Relaxed structures from a DFT study of Mg on Al's site next to Mg on Al's site in Al2O3 (C2/m)

They can include metastable forms and reference structures, such as a clean host or a free molecule. Learned potentials proposed many of the starting structures, and made any amorphous part.

A periodic cell (Al74Mg2O114, charge +1, net moment 3 μB), relaxed in HSE06:
190
Lattice="1.3653 11.6324 -5.4461 -10.4372 5.8162 -5.4461 3.1706 7.2702 10.8922" pbc="T T T"
Al -8.407 14.535 -9.281
Al -8.397 17.438 -9.256
O -7.996 11.619 -7.577
O -7.993 14.525 -7.576
O -7.995 17.435 -7.543
Al -5.195 13.086 -7.052
Al -5.198 15.995 -7.058
O -4.271 11.625 -6.782
O -4.269 14.546 -6.781
Al -2.425 14.529 -6.452
Al -8.321 10.173 -6.437
Al -8.31 13.072 -6.445
Al -8.305 15.963 -6.431
O -6.494 10.172 -5.808
O -6.491 13.075 -5.805
O -6.481 15.988 -5.802
O -6.451 18.91 -5.803
O -8.479 8.734 -5.073
O -2.596 10.151 -5.093
O -8.487 11.62 -5.073
O -2.66 13.098 -5.137
O -8.471 14.534 -5.078
O -2.58 16.007 -5.062
Al -0.755 10.164 -4.458
Mg -0.733 13.025 -4.542
Al -6.66 5.821 -4.445
Al -6.649 8.725 -4.448
Al -6.654 11.625 -4.448
Al -6.649 14.531 -4.447
Al -6.627 17.432 -4.43
Al -6.607 20.355 -4.423
O -4.815 8.724 -4.119
O 1.098 10.174 -4.116
O -4.822 11.618 -4.111
O -4.821 14.541 -4.112
O -4.801 17.452 -4.111
O 1.149 13.099 -3.993
Al -3.887 13.077 -3.855
Al -3.871 7.274 -3.842
Al -3.868 10.175 -3.835
Al -3.885 15.991 -3.831
O -1.019 14.686 -3.359
O -6.972 4.37 -3.316
O -6.982 7.279 -3.303
O -1.064 8.693 -3.327
O -6.982 10.172 -3.305
O -1.1 11.525 -3.264
O -6.977 13.079 -3.314
O -6.966 15.989 -3.31
O -6.953 18.902 -3.314
O -6.957 21.806 -3.311
O -3.508 4.378 -2.138
O -3.478 7.278 -2.135
O -3.481 10.181 -2.124
O -3.453 13.106 -2.139
O -3.452 15.98 -2.126
O -3.454 18.896 -2.124
Al -0.65 5.805 -1.64
Al -6.533 7.276 -1.612
Al -0.654 8.68 -1.626
Al -6.531 10.182 -1.613
Al -0.718 11.498 -1.6
Al -6.57 13.09 -1.613
Al -6.571 15.996 -1.607
Al -0.722 17.538 -1.617
Al -6.557 18.903 -1.607
Al -6.555 21.806 -1.602
Mg -0.733 14.528 -1.485
O 0.281 4.361 -1.314
O -5.629 5.816 -1.314
O 0.29 7.244 -1.328
O -5.611 8.729 -1.314
O 0.292 10.117 -1.295
O -5.622 11.645 -1.327
O -5.637 14.543 -1.32
O -5.628 17.446 -1.329
O -5.615 20.352 -1.324
O 0.317 12.938 -1.18
O 0.304 16.12 -1.13
Al -3.799 5.828 -1.017
Al -3.777 8.73 -0.995
Al -3.796 11.636 -1
Al 2.222 13.062 -0.955
Al -3.82 14.537 -0.981
Al -3.803 17.451 -0.988
Al -3.779 20.359 -0.991
O -1.97 3.021 -0.441
O -1.948 5.848 -0.393
O -1.947 8.727 -0.374
O -7.818 10.182 -0.358
O -1.977 11.634 -0.357
O -7.86 13.091 -0.373
O -1.981 17.444 -0.37
O -2.098 14.539 -0.238
O -3.933 7.271 0.366
O -3.938 10.179 0.371
O 1.998 11.628 0.383
O -3.996 13.058 0.379
O 2.002 14.538 0.371
O -4.002 16.026 0.382
O -3.945 18.901 0.371
O -3.942 21.808 0.368
Al -2.097 4.443 0.859
Al -2.105 7.302 0.984
Al -2.116 10.189 0.997
Al -7.997 11.641 1.015
Al -2.191 13.106 0.998
Al -2.2 15.978 0.992
Al -2.12 18.908 1
O -0.233 13.09 1.133
O -0.234 15.99 1.121
O -0.268 7.273 1.315
O -6.152 8.722 1.334
O -0.271 10.181 1.311
O -6.178 11.62 1.331
O -6.197 14.542 1.324
O -6.197 17.465 1.321
O -0.276 18.909 1.293
O -6.175 20.353 1.317
O -0.294 4.345 1.369
Al 0.7 2.911 1.638
Al 0.657 5.819 1.612
Al -5.218 7.267 1.616
Al 0.667 8.725 1.603
Al -5.223 10.179 1.619
Al 0.683 11.613 1.587
Al -5.275 13.086 1.626
Al 0.707 14.538 1.579
Al -5.287 16.004 1.624
Al 0.673 17.477 1.579
Al -5.241 18.904 1.611
O -2.39 5.831 2.117
O -2.423 8.74 2.127
O -2.398 11.656 2.128
O -2.391 17.427 2.121
O -2.426 20.353 2.131
O -2.398 14.543 2.171
O 1.035 5.809 3.327
O 1.059 8.735 3.31
O -4.816 10.18 3.321
O 1.038 11.656 3.293
O -4.85 13.093 3.323
O 1.012 14.538 3.281
O -4.859 15.986 3.322
O 1.005 17.411 3.279
O 1.068 20.347 3.297
O 1.003 2.927 3.373
Al -2.034 8.758 3.837
Al -2.035 11.644 3.843
Al -2.03 17.446 3.839
Al -2.033 14.541 3.875
O -1.096 7.305 4.122
O -1.092 10.197 4.12
O -6.977 11.62 4.12
O -1.092 13.088 4.117
O -1.098 15.991 4.122
O -7.022 14.535 4.164
Al 0.742 10.191 4.442
Al 0.739 18.894 4.44
Al 0.846 4.387 4.505
Al 0.749 7.293 4.451
Al -5.15 11.631 4.458
Al 0.738 13.089 4.452
Al -5.171 14.537 4.466
Al 0.737 15.993 4.453
O 2.555 18.772 5.01
O -3.322 8.725 5.081
O 2.566 10.19 5.068
O -3.325 11.64 5.082
O 2.569 13.088 5.06
O -3.334 14.543 5.097
O 2.571 15.96 5.064
O 0.628 5.826 5.824
O 0.587 8.727 5.805
O 0.58 11.635 5.8
O -5.314 13.086 5.82
O 0.581 14.531 5.793
Al 2.408 8.727 6.437
Al -3.486 10.181 6.448
Al 2.408 11.634 6.429
Al 2.422 14.533 6.423
O -1.647 10.185 6.757
O -1.649 13.099 6.76
Al -0.711 8.735 7.047
Al -0.718 11.641 7.048
O 2.118 7.272 7.573
O 2.111 10.181 7.561
O 2.095 13.083 7.559
Al 2.506 7.249 9.282
Al 2.506 10.183 9.267

A periodic cell (Al74Mg2O114, net moment 2 μB), relaxed in HSE06:
190
Lattice="1.3653 11.6324 -5.4461 -10.4372 5.8162 -5.4461 3.1706 7.2702 10.8922" pbc="T T T"
Al -8.392 17.436 -9.277
O -8.012 11.626 -7.58
O -7.994 14.531 -7.573
O -7.994 17.438 -7.569
Al -5.243 13.086 -7.071
Al -5.219 16.006 -7.069
O -4.25 11.646 -6.796
O -4.354 14.531 -6.83
Al -8.333 10.176 -6.438
Al -8.324 13.08 -6.439
Mg -2.452 14.604 -6.38
Al -8.316 15.989 -6.438
Al -2.436 11.538 -6.327
O -6.49 10.184 -5.815
O -0.587 11.572 -5.831
O -6.503 13.073 -5.805
O -6.501 15.998 -5.802
O -6.502 18.913 -5.801
O -8.474 8.72 -5.091
O -2.588 10.126 -5.056
O -8.472 11.645 -5.087
O -2.582 12.94 -5.055
O -8.485 14.534 -5.077
O -2.639 16.165 -5.047
Al -6.656 5.823 -4.455
Al -6.659 8.73 -4.455
Al -6.651 11.638 -4.454
Al -0.748 13.07 -4.455
Al -6.643 14.543 -4.454
Al -0.72 10.15 -4.443
Al -6.665 17.455 -4.448
Al -6.665 20.361 -4.446
O -4.827 8.727 -4.128
O 1.119 10.16 -4.132
O -4.821 11.628 -4.13
O 1.117 13.069 -4.111
O -4.797 14.538 -4.131
O -4.85 17.474 -4.102
Al -3.891 7.273 -3.83
Al -3.894 10.175 -3.824
Al -3.861 13.078 -3.837
Al -3.897 16.019 -3.846
O -6.984 4.373 -3.336
O -6.981 7.28 -3.324
O -1.045 8.705 -3.32
O -6.981 10.188 -3.319
O -1.023 11.581 -3.32
O -6.963 13.093 -3.313
O -1.128 14.411 -3.271
O -6.968 15.992 -3.314
O -6.991 18.912 -3.312
O -6.979 21.819 -3.308
O -3.41 4.491 -2.176
O -3.515 7.321 -2.127
O -3.493 10.197 -2.126
O -3.503 13.086 -2.121
O -3.466 16.016 -2.134
O -3.447 18.889 -2.144
Al -0.677 5.824 -1.609
Al -6.583 7.282 -1.616
Al -0.644 8.727 -1.622
Al -6.586 10.192 -1.612
Al -0.647 11.629 -1.617
Al -6.555 13.097 -1.61
Al -0.668 14.512 -1.618
Al -6.566 15.999 -1.612
Al -6.574 18.904 -1.614
Al -6.559 21.802 -1.607
Al -0.622 17.462 -1.45
O 0.259 4.364 -1.316
O -5.655 5.834 -1.335
O 0.283 7.274 -1.317
O -5.657 8.742 -1.315
O 0.289 10.175 -1.318
O -5.642 11.637 -1.312
O 0.288 13.076 -1.295
O -5.624 14.553 -1.319
O 0.271 15.986 -1.33
O -5.633 17.454 -1.324
O -5.618 20.347 -1.335
Al -3.79 5.832 -0.992
Al -3.817 8.753 -1.004
Al -3.797 11.644 -0.993
Al 2.118 13.079 -0.991
Al -3.781 14.545 -1.004
Al -3.805 17.447 -0.995
Al -3.78 20.355 -1.003
O -1.9 2.736 -0.4
O -1.956 5.962 -0.392
O -1.95 8.776 -0.391
O -7.868 10.193 -0.354
O -1.952 11.644 -0.373
O -7.848 13.097 -0.355
O -1.956 14.548 -0.358
O -1.973 17.447 -0.336
O -3.951 7.33 0.385
O -3.953 10.201 0.363
O 1.955 11.634 0.37
O -3.944 13.09 0.368
O 1.949 14.555 0.373
O -3.948 15.995 0.365
O -3.956 18.892 0.354
O -3.937 21.796 0.353
Mg -2.087 4.297 0.933
Al -2.101 7.364 0.881
Al -2.11 10.214 0.977
Al -8.024 11.634 1.003
Al -2.113 13.094 0.991
Al -2.126 15.984 1.012
Al -2.148 18.894 0.999
O -0.288 7.256 1.35
O -6.194 8.74 1.331
O -0.269 10.185 1.317
O -6.186 11.642 1.334
O -0.277 13.091 1.326
O -6.171 14.534 1.324
O -0.278 16 1.321
O -6.18 17.435 1.318
O -0.294 18.876 1.301
O -6.162 20.352 1.312
O -0.185 4.372 1.383
Al 0.681 2.897 1.623
Al 0.705 5.816 1.624
Al -5.263 7.284 1.6
Al 0.66 8.729 1.608
Al -5.245 10.187 1.607
Al 0.662 11.64 1.605
Al -5.23 13.085 1.613
Al 0.658 14.542 1.614
Al -5.238 15.989 1.612
Al 0.669 17.439 1.646
Al -5.25 18.892 1.61
Al -5.218 21.796 1.611
O -2.406 8.756 2.096
O -2.421 11.642 2.126
O -2.431 14.54 2.135
O -2.438 17.444 2.137
O -2.447 20.341 2.105
O -2.387 5.965 2.223
O 1.019 20.207 3.223
O 1.081 2.897 3.336
O 1.08 5.832 3.34
O 1.071 8.728 3.308
O -4.825 10.17 3.308
O 1.064 11.633 3.311
O -4.813 13.076 3.311
O 1.054 14.53 3.32
O -4.837 15.996 3.314
O 1.039 17.417 3.349
Al -2.036 8.734 3.8
Al -2.025 11.631 3.832
Al -2.029 14.533 3.84
Al -2.027 17.444 3.838
O -1.073 7.297 4.145
O -1.089 10.173 4.125
O -6.976 11.616 4.114
O -1.09 13.081 4.119
O -6.954 14.514 4.101
O -1.098 15.988 4.129
Al 0.781 7.279 4.446
Al 0.759 10.189 4.434
Al -5.139 11.628 4.445
Al -5.139 14.534 4.447
Al 0.757 4.353 4.451
Al 0.746 13.079 4.455
Al 0.743 15.958 4.469
O -3.312 8.711 5.066
O 2.581 10.178 5.081
O -3.316 11.618 5.073
O 2.577 13.082 5.077
O -3.323 14.538 5.075
O 2.585 15.971 5.083
O 0.579 5.829 5.825
O 0.606 8.725 5.782
O 0.589 11.625 5.804
O -5.303 13.076 5.801
O 0.585 14.528 5.819
Al 2.438 8.726 6.441
Al -3.489 10.187 6.44
Al 2.414 11.627 6.449
Al 2.43 14.528 6.438
O -1.656 13.097 6.74
O -1.638 10.186 6.775
Al -0.745 8.711 6.896
Al -0.699 11.66 7.064
O 2.08 7.283 7.59
O 2.099 10.157 7.58
O 2.136 13.087 7.566
Al 2.531 7.256 9.292
Al 2.53 10.153 9.291

A periodic cell (Al74Mg2O114, charge -1, net moment 1 μB), relaxed in HSE06:
190
Lattice="1.3653 11.6324 -5.4461 -10.4372 5.8162 -5.4461 3.1706 7.2702 10.8922" pbc="T T T"
Al -8.394 17.436 -9.275
O -8.004 11.626 -7.577
O -7.987 14.531 -7.573
O -7.995 17.437 -7.568
Al -5.246 13.079 -7.078
Al -5.21 16.002 -7.071
O -4.254 11.64 -6.794
O -4.354 14.52 -6.84
Al -8.335 10.179 -6.435
Al -8.327 13.08 -6.435
Mg -2.447 14.611 -6.38
Al -8.313 15.987 -6.435
Al -2.439 11.54 -6.328
O -6.49 10.18 -5.818
O -0.59 11.57 -5.831
O -6.502 13.071 -5.806
O -6.492 16.002 -5.803
O -6.498 18.911 -5.803
O -8.469 8.712 -5.093
O -2.592 10.125 -5.054
O -8.473 11.643 -5.086
O -2.586 12.935 -5.052
O -8.47 14.546 -5.081
O -2.664 16.136 -5.088
Al -6.656 5.82 -4.458
Al -6.659 8.728 -4.457
Al -6.656 11.638 -4.454
Al -0.752 13.085 -4.451
Al -6.634 14.546 -4.455
Al -0.725 10.151 -4.436
Al -6.652 17.456 -4.447
Al -6.659 20.361 -4.447
O -4.828 8.726 -4.134
O 1.117 10.16 -4.129
O -4.825 11.626 -4.128
O 1.116 13.067 -4.109
O -4.796 14.539 -4.13
O -4.84 17.476 -4.099
Al -3.893 7.271 -3.832
Al -3.898 10.173 -3.818
Al -3.865 13.078 -3.836
Al -3.878 16.022 -3.849
O -6.981 4.369 -3.339
O -6.979 7.278 -3.327
O -1.045 8.707 -3.31
O -6.98 10.184 -3.322
O -1.022 11.584 -3.318
O -6.963 13.094 -3.315
O -1.141 14.405 -3.258
O -6.962 15.995 -3.313
O -6.986 18.913 -3.31
O -6.978 21.819 -3.307
O -3.409 4.489 -2.19
O -3.511 7.318 -2.137
O -3.495 10.19 -2.123
O -3.515 13.077 -2.118
O -3.501 15.998 -2.127
O -3.501 18.914 -2.125
Al -0.649 2.892 -1.588
Al -0.682 5.826 -1.602
Al -6.577 7.282 -1.616
Al -0.659 8.721 -1.6
Al -6.59 10.188 -1.612
Al -0.646 11.63 -1.614
Al -6.566 13.092 -1.61
Al -0.663 14.523 -1.612
Al -6.561 15.999 -1.61
Al -0.653 17.471 -1.599
Al -6.567 18.906 -1.611
Al -6.568 21.81 -1.605
O 0.265 4.368 -1.326
O -5.653 5.833 -1.35
O 0.289 7.273 -1.33
O -5.656 8.743 -1.323
O 0.288 10.172 -1.316
O -5.65 11.634 -1.312
O 0.29 13.077 -1.291
O -5.637 14.544 -1.31
O 0.266 15.994 -1.324
O -5.637 17.454 -1.313
O -5.634 20.36 -1.32
Al -3.781 5.827 -0.988
Al -3.804 8.733 -0.986
Al -3.801 11.635 -0.989
Al 2.12 13.081 -0.989
Al -3.79 14.542 -1.005
Al -3.792 17.45 -1.007
Al -3.793 20.357 -1.001
O -1.903 2.74 -0.387
O -1.962 5.956 -0.402
O -1.956 8.772 -0.371
O -7.872 10.19 -0.355
O -1.952 11.644 -0.374
O -7.855 13.095 -0.352
O -1.96 14.54 -0.359
O -1.961 17.448 -0.358
O -3.968 7.342 0.358
O -3.958 10.208 0.366
O 1.962 11.635 0.372
O -3.948 13.087 0.37
O 1.952 14.55 0.375
O -3.947 15.992 0.367
O -3.956 18.893 0.362
O -3.942 21.8 0.357
Mg -2.125 4.371 1.022
Al -2.12 7.273 0.993
Al -2.108 10.189 0.977
Al -8.03 11.634 1
Al -2.114 13.089 0.987
Al -2.118 15.988 0.988
Al -2.141 18.885 0.978
O -0.254 7.283 1.33
O -6.19 8.735 1.331
O -0.263 10.188 1.321
O -6.191 11.641 1.335
O -0.275 13.09 1.328
O -6.172 14.536 1.328
O -0.277 15.992 1.327
O -6.179 17.436 1.324
O -0.295 18.884 1.316
O -6.163 20.351 1.317
O -0.176 4.359 1.365
Al 0.681 2.897 1.62
Al 0.676 5.822 1.621
Al -5.237 7.279 1.606
Al 0.672 8.733 1.605
Al -5.248 10.184 1.607
Al 0.666 11.64 1.606
Al -5.235 13.084 1.612
Al 0.661 14.54 1.614
Al -5.234 15.99 1.612
Al 0.659 17.439 1.634
Al -5.246 18.891 1.613
Al -5.221 21.796 1.616
O -2.419 8.764 2.115
O -2.418 11.638 2.122
O -2.43 14.539 2.129
O -2.432 17.44 2.129
O -2.449 20.333 2.1
O -2.47 5.969 2.202
O 1.022 20.212 3.228
O 1.081 2.895 3.336
O 1.078 5.831 3.337
O 1.081 8.734 3.312
O -4.841 10.178 3.311
O 1.069 11.635 3.311
O -4.82 13.078 3.312
O 1.056 14.53 3.322
O -4.833 15.997 3.314
O 1.034 17.416 3.344
Al -2.03 8.722 3.809
Al -2.024 11.624 3.827
Al -2.03 14.529 3.832
Al -2.03 17.439 3.83
O -1.086 10.172 4.129
O -6.983 11.623 4.119
O -1.089 13.078 4.115
O -6.957 14.521 4.104
O -1.1 15.984 4.128
O -1.073 7.295 4.168
Al 0.739 4.359 4.446
Al 0.763 7.275 4.442
Al 0.762 10.187 4.434
Al -5.144 11.629 4.446
Al -5.141 14.537 4.447
Al 0.749 13.078 4.456
Al 0.74 15.96 4.468
O -3.317 8.718 5.068
O 2.583 10.181 5.085
O -3.319 11.618 5.068
O 2.578 13.084 5.079
O -3.322 14.533 5.07
O 2.579 15.977 5.088
O 0.583 5.828 5.831
O 0.609 8.731 5.788
O 0.591 11.627 5.802
O -5.305 13.075 5.802
O 0.584 14.528 5.818
Al 2.436 8.728 6.443
Al -3.491 10.179 6.437
Al 2.429 14.53 6.447
Al 2.416 11.628 6.454
O -1.657 13.096 6.73
O -1.64 10.186 6.77
Al -0.742 8.713 6.901
Al -0.701 11.66 7.057
O 2.082 7.286 7.592
O 2.1 10.159 7.585
O 2.137 13.087 7.567
Al 2.526 7.264 9.295

A periodic cell (Al74Mg2O114, charge +1, net moment 3 μB), relaxed in DD-r2SCAN (33.2% exact exchange):
190
Lattice="1.3586 11.5454 -5.41 -10.3475 5.7727 -5.41 3.1359 7.2159 10.82" pbc="T T T"
Al -8.329 14.425 -9.219
Al -8.318 17.307 -9.193
O -7.92 11.531 -7.526
O -7.918 14.418 -7.525
O -7.912 17.306 -7.493
Al -5.149 12.988 -7.004
Al -5.155 15.876 -7.009
O -4.23 11.538 -6.736
O -4.229 14.438 -6.735
Al -8.245 10.096 -6.392
Al -8.234 12.974 -6.4
Al -2.4 14.419 -6.41
Al -8.232 15.848 -6.388
O -6.435 10.095 -5.764
O -6.431 12.978 -5.763
O -6.424 15.872 -5.758
O -6.384 18.771 -5.758
O -2.572 10.071 -5.065
O -2.633 13.001 -5.105
O -8.409 8.668 -5.038
O -8.413 11.533 -5.041
O -8.4 14.428 -5.047
O -2.554 15.887 -5.031
Mg -0.72 12.92 -4.529
Al -6.603 5.777 -4.412
Al -6.591 8.66 -4.416
Al -0.746 10.081 -4.44
Al -6.595 11.538 -4.417
Al -6.592 14.422 -4.417
Al -6.573 17.301 -4.399
Al -6.552 20.201 -4.389
O -4.771 8.659 -4.086
O 1.091 10.098 -4.086
O -4.777 11.532 -4.078
O -4.778 14.432 -4.079
O -4.759 17.32 -4.078
O 1.135 13.001 -3.943
Al -3.832 7.218 -3.818
Al -3.825 10.099 -3.809
Al -3.844 12.979 -3.826
Al -3.845 15.871 -3.804
O -1.023 14.568 -3.353
O -6.916 4.336 -3.291
O -6.925 7.225 -3.276
O -1.055 8.626 -3.304
O -6.924 10.097 -3.28
O -1.103 11.436 -3.26
O -6.922 12.981 -3.291
O -6.914 15.869 -3.288
O -6.899 18.759 -3.292
O -6.902 21.641 -3.29
O -3.473 4.344 -2.125
O -3.443 7.224 -2.122
O -3.439 10.109 -2.108
O -3.405 13.014 -2.122
O -3.405 15.855 -2.111
O -3.409 18.747 -2.109
Al -0.642 5.758 -1.632
Al -6.474 7.223 -1.6
Al -0.647 8.608 -1.616
Al -6.471 10.108 -1.602
Al -0.742 11.386 -1.61
Al -6.519 12.992 -1.601
Al -6.52 15.875 -1.597
Al -0.752 17.435 -1.626
Al -6.505 18.759 -1.597
Al -6.503 21.639 -1.593
Mg -0.789 14.411 -1.492
O 0.281 4.326 -1.304
O -5.58 5.772 -1.305
O 0.293 7.186 -1.32
O -5.558 8.665 -1.306
O 0.287 10.042 -1.294
O -5.57 11.561 -1.32
O 0.313 12.845 -1.256
O -5.589 14.433 -1.313
O -5.578 17.312 -1.324
O -5.565 20.196 -1.32
O 0.297 15.992 -1.213
Al -3.766 5.783 -1.012
Al -3.74 8.666 -0.989
Al -3.761 11.554 -0.986
Al 2.227 12.967 -0.951
Al -3.79 14.429 -0.959
Al -3.771 17.314 -0.974
Al -3.745 20.204 -0.983
O -1.948 2.998 -0.438
O -1.928 5.806 -0.395
O -1.926 8.661 -0.37
O -7.744 10.104 -0.35
O -1.953 11.548 -0.353
O -7.796 12.987 -0.367
O -1.96 17.311 -0.364
O -2.084 14.43 -0.217
O -3.901 7.218 0.359
O -3.905 10.102 0.367
O 1.967 11.553 0.37
O -3.96 12.957 0.376
O 1.97 14.429 0.356
O -3.966 15.907 0.379
O -3.913 18.759 0.365
O -3.911 21.643 0.364
Al -2.078 4.412 0.839
Al -2.088 7.251 0.969
Al -2.099 10.114 0.995
Al -7.935 11.553 1.009
Al -2.157 13.01 1.012
Al -2.163 15.855 1.007
Al -2.105 18.766 0.999
O -0.246 12.995 1.146
O -0.248 15.864 1.13
O -0.267 7.22 1.308
O -6.102 8.654 1.331
O -0.271 10.108 1.305
O -6.128 11.532 1.325
O -6.145 14.43 1.318
O -6.145 17.331 1.315
O -0.277 18.761 1.288
O -6.125 20.199 1.311
O -0.298 4.314 1.375
Al 0.695 2.89 1.629
Al 0.656 5.776 1.602
Al -5.171 7.211 1.606
Al 0.663 8.664 1.593
Al -5.177 10.102 1.61
Al 0.664 11.544 1.58
Al -5.225 12.986 1.618
Al 0.675 14.431 1.57
Al -5.236 15.881 1.616
Al 0.65 17.324 1.57
Al -5.194 18.76 1.602
O -2.384 5.787 2.088
O -2.408 8.672 2.114
O -2.393 11.562 2.12
O -2.389 17.303 2.113
O -2.413 20.202 2.119
O -2.41 14.432 2.171
O 1.011 2.906 3.348
O 1.032 5.763 3.304
O 1.05 8.665 3.289
O -4.773 10.1 3.3
O 1.036 11.564 3.273
O -4.811 12.992 3.306
O 1.014 14.427 3.261
O -4.82 15.865 3.304
O 1.002 17.282 3.257
O 1.06 20.194 3.275
Al -2.023 8.699 3.812
Al -2.025 11.558 3.821
Al -2.02 17.314 3.817
Al -2.024 14.432 3.855
O -1.096 7.249 4.088
O -1.084 10.123 4.093
O -6.922 11.529 4.09
O -1.085 12.99 4.093
O -6.968 14.422 4.139
O -1.093 15.871 4.097
Al 0.737 7.234 4.422
Al 0.735 10.114 4.413
Al -5.111 11.541 4.431
Al 0.732 12.991 4.418
Al -5.13 14.426 4.44
Al 0.729 15.87 4.417
Al 0.731 18.748 4.407
Al 0.858 4.35 4.474
O 2.544 10.108 5.038
O 2.549 12.986 5.031
O 2.55 15.84 5.033
O 2.534 18.629 4.974
O -3.297 8.659 5.05
O -3.301 11.552 5.054
O -3.311 14.433 5.072
O 0.604 5.767 5.774
O 0.575 8.655 5.763
O 0.572 11.545 5.761
O -5.278 12.988 5.783
O 0.573 14.42 5.753
Al 2.384 8.659 6.393
Al -3.462 10.105 6.407
Al 2.384 11.544 6.385
Al 2.396 14.421 6.378
O -1.638 10.104 6.715
O -1.641 12.999 6.72
Al -0.708 8.662 7
Al -0.713 11.551 7.001
O 2.09 7.215 7.521
O 2.086 10.102 7.511
O 2.07 12.982 7.509
Al 2.478 7.191 9.216
Al 2.479 10.103 9.203

A periodic cell (Al74Mg2O114, net moment 2 μB), relaxed in DD-r2SCAN (33.2% exact exchange):
190
Lattice="1.3586 11.5454 -5.41 -10.3475 5.7727 -5.41 3.1359 7.2159 10.82" pbc="T T T"
Al -8.313 17.307 -9.215
O -7.935 11.539 -7.53
O -7.919 14.422 -7.524
O -7.918 17.308 -7.519
Al -5.196 12.986 -7.023
Al -5.17 15.884 -7.021
O -4.208 11.557 -6.758
O -4.307 14.419 -6.791
Al -8.258 10.1 -6.394
Al -8.25 12.982 -6.395
Al -8.24 15.869 -6.395
Al -2.417 11.445 -6.278
Mg -2.426 14.503 -6.329
O -6.432 10.107 -5.773
O -0.579 11.486 -5.794
O -6.444 12.975 -5.764
O -6.441 15.879 -5.761
O -6.442 18.771 -5.76
O -8.403 8.655 -5.058
O -8.4 11.558 -5.055
O -2.565 10.048 -5.021
O -2.56 12.844 -5.028
O -8.412 14.426 -5.046
O -2.614 16.043 -5.014
Al -6.599 5.78 -4.425
Al -6.603 8.664 -4.424
Al -0.712 10.074 -4.414
Al -6.594 11.551 -4.424
Al -0.739 12.973 -4.428
Al -6.586 14.433 -4.425
Al -6.608 17.324 -4.419
Al -6.609 20.209 -4.416
O -4.785 8.66 -4.097
O 1.112 10.085 -4.103
O -4.779 11.541 -4.099
O 1.109 12.971 -4.082
O -4.757 14.428 -4.101
O -4.808 17.343 -4.072
Al -3.852 7.217 -3.802
Al -3.857 10.098 -3.796
Al -3.824 12.98 -3.812
Al -3.86 15.898 -3.82
O -6.929 4.34 -3.312
O -6.925 7.225 -3.3
O -1.038 8.64 -3.298
O -6.925 10.111 -3.295
O -1.018 11.495 -3.299
O -6.908 12.994 -3.29
O -6.912 15.873 -3.292
O -6.935 18.771 -3.289
O -6.925 21.656 -3.285
O -1.122 14.303 -3.249
O -3.375 4.457 -2.16
O -3.478 7.265 -2.11
O -3.458 10.12 -2.111
O -3.468 12.988 -2.107
O -3.431 15.897 -2.12
O -3.41 18.747 -2.131
Al -0.673 5.781 -1.597
Al -6.531 7.227 -1.604
Al -0.639 8.663 -1.613
Al -6.533 10.116 -1.6
Al -0.644 11.543 -1.607
Al -6.502 12.999 -1.599
Al -0.664 14.405 -1.609
Al -6.514 15.879 -1.601
Al -6.522 18.762 -1.602
Al -6.508 21.638 -1.596
Al -0.609 17.331 -1.418
O 0.261 4.332 -1.308
O -5.605 5.79 -1.327
O 0.282 7.22 -1.31
O -5.608 8.676 -1.306
O 0.289 10.1 -1.312
O -5.593 11.549 -1.304
O 0.287 12.979 -1.289
O -5.576 14.444 -1.312
O 0.274 15.865 -1.32
O -5.586 17.324 -1.317
O -5.57 20.194 -1.328
Al -3.757 5.787 -0.981
Al -3.784 8.687 -0.995
Al -3.764 11.558 -0.985
Al 2.103 12.981 -0.984
Al -3.748 14.438 -0.997
Al -3.772 17.316 -0.989
Al -3.747 20.201 -0.997
O -1.882 2.717 -0.395
O -1.936 5.916 -0.381
O -1.932 8.713 -0.388
O -1.934 11.558 -0.368
O -1.938 14.44 -0.353
O -7.802 10.116 -0.348
O -7.782 12.998 -0.349
O -1.957 17.316 -0.328
O -3.926 18.751 0.35
O -3.906 21.633 0.349
O -3.917 7.274 0.385
O -3.921 10.125 0.36
O 1.938 11.547 0.365
O -3.912 12.992 0.364
O 1.932 14.445 0.369
O -3.918 15.875 0.361
Mg -2.071 4.258 0.92
Al -2.08 7.315 0.869
Al -2.095 10.139 0.97
Al -7.961 11.548 0.998
Al -2.098 12.996 0.984
Al -2.113 15.863 1.007
Al -2.136 18.752 0.997
O -0.289 7.204 1.349
O -6.145 8.676 1.325
O -0.269 10.108 1.31
O -6.138 11.555 1.328
O -0.277 12.993 1.319
O -6.122 14.426 1.318
O -0.278 15.881 1.315
O -6.132 17.305 1.312
O -0.296 18.731 1.295
O -6.115 20.2 1.305
O -0.189 4.342 1.382
Al 0.674 2.877 1.612
Al 0.7 5.775 1.614
Al -5.22 7.23 1.59
Al 0.657 8.662 1.596
Al -5.2 10.111 1.597
Al 0.658 11.552 1.595
Al -5.186 12.987 1.603
Al 0.654 14.433 1.603
Al -5.194 15.87 1.602
Al 0.667 17.308 1.639
Al -5.206 18.75 1.6
Al -5.175 21.634 1.601
O -2.393 8.689 2.082
O -2.407 11.555 2.113
O -2.417 14.43 2.122
O -2.428 17.312 2.126
O -2.435 20.189 2.092
O -2.375 5.914 2.219
O 1.015 20.063 3.191
O 1.075 2.875 3.313
O 1.074 5.788 3.318
O 1.067 8.664 3.285
O -4.783 10.093 3.286
O 1.057 11.547 3.288
O -4.773 12.978 3.29
O 1.046 14.421 3.298
O -4.796 15.876 3.293
O 1.033 17.287 3.329
Al -2.027 8.669 3.772
Al -2.014 11.544 3.808
Al -2.019 14.424 3.816
Al -2.017 17.314 3.815
O -1.065 7.245 4.116
O -1.083 10.096 4.096
O -6.921 11.528 4.086
O -1.084 12.984 4.092
O -6.9 14.406 4.073
O -1.091 15.868 4.1
Al 0.751 4.32 4.422
Al 0.775 7.225 4.414
Al 0.752 10.113 4.403
Al -5.099 11.54 4.417
Al 0.737 12.98 4.427
Al -5.1 14.426 4.42
Al 0.734 15.837 4.44
O -3.286 8.645 5.036
O 2.557 10.102 5.05
O -3.293 11.531 5.042
O 2.552 12.984 5.046
O -3.299 14.429 5.045
O 2.561 15.852 5.051
O 0.596 8.66 5.739
O 0.567 5.786 5.785
O 0.578 11.537 5.764
O -5.266 12.978 5.761
O 0.574 14.419 5.779
Al 2.412 8.66 6.4
Al -3.47 10.111 6.399
Al 2.387 11.539 6.408
Al 2.404 14.419 6.396
O -1.634 10.112 6.731
O -1.648 12.998 6.7
Al -0.752 8.645 6.829
Al -0.696 11.572 7.019
O 2.05 7.23 7.541
O 2.07 10.079 7.531
O 2.108 12.989 7.518
Al 2.501 7.201 9.231
Al 2.5 10.079 9.231
